Within r2SCANh, Si2SnGe in Cm is found to have a calculated electronic band gap of 0.98 eV.